Crystal & Space group & System & Functional & Result \\
\hline
InBaGeH & P3m1 & - & HSE06 hybrid DFT & lowest Γ-point phonon frequency excluding acoustic modes (imaginary reported as negative) 88.28 cm⁻¹ \\
GaPS2Se2 & C2 & - & TM & direction-averaged hole mass m$_h$ (harmonic mean) 0.660 m_0 \\
Ni2B & I4/mcm & +1% biaxial strain in the (001) plane & HSE03 & electronic density of states near the Fermi level (within about 0.2 eV) 0.429 states/eV per atom; energy difference ΔE with respect to the unstrained lattice 2.650 meV atom⁻¹; average in-plane stress (tensile positive) 4.557 GPa \\
elemental chlorine (Cl) & Cmce & at 8 gigapascals & rVV10 & calculated band gap E$_g$ 1.83 eV \\